[PBEsol] rhombohedral Zr2CSe (R-3m) (remark: doubtful): average DOS within approximately ±0.4 eV of the Fermi level = 0.312 states/eV per atom
[LAK] tetragonal SrNbRu2Si2 (P4mm), substitutional Bi on the Si site (site 2 of 2), 25% Bi: average DOS within approximately ±0.4 eV of the Fermi level = 0.462 states/eV per atom
[PBE] monoclinic Pt5Pd3 (P2/m) (remark: doubtful): average DOS within approximately ±0.4 eV of the Fermi level = 1.488 states/eV per atom
[LDA] monoclinic Hf2TiVO8 (P2/m) (remark: doubtful): average DOS within approximately ±0.4 eV of the Fermi level = 0.242 states/eV per atom, spin polarization P close to the Fermi level = 96.67 %
[PBEsol] CrZn3As2Cl2 (Cmm2), neutral As-on-Zn antisite (site 1 of 2), 32-atom cell: average DOS within approximately ±0.4 eV of the Fermi level = 0.230 states/eV per atom, spin polarization P close to the Fermi level = 57.42 %, total magnetization of the cell = 13.05 μ_B, largest local magnetic moment (spin contribution) = 3.081 μ_B
[rev-vdW-DF2] monoclinic Ti4Si3Ge (P2/m), neutral Ge on the Si site (next to 2 Ge, 2 Si and 8 Ti), 32-atom cell: average DOS within approximately ±0.4 eV of the Fermi level = 0.633 states/eV per atom
[rev-vdW-DF2] rhombohedral tungsten carbide (WC) (R3m), neutral W monovacancy (site 1 of 2), 28-atom cell: average DOS within approximately ±0.4 eV of the Fermi level = 0.450 states/eV per atom
[LDA] ScNi2 (Fd-3m), neutral Ni vacancy, 24-atom cell: average DOS within approximately ±0.4 eV of the Fermi level = 0.830 states/eV per atom
[PBEsol] Mn3CuC (R-3m) (remark: doubtful): average DOS within approximately ±0.4 eV of the Fermi level = 0.891 states/eV per atom
[PBEsol] AlPS3, sheet (remark: doubtful): average DOS within approximately ±0.4 eV of the Fermi level = 0.435 states/eV per atom
[PBEsol] CsCl-type IrAl (remark: doubtful): average DOS within approximately ±0.4 eV of the Fermi level = 0.244 states/eV per atom
[PBEsol] MnSb (P63/mmc): average DOS within approximately ±0.4 eV of the Fermi level = 0.815 states/eV per atom, spin polarization P close to the Fermi level = -30.14 %, largest local magnetic moment (spin contribution) = 2.872 μ_B; vs observed: ordered moment = 3.3 μB (NiAs type, powder, for Mn, 293 K, magnetic form factor extrapolated to zero scattering vector, neutron diffraction)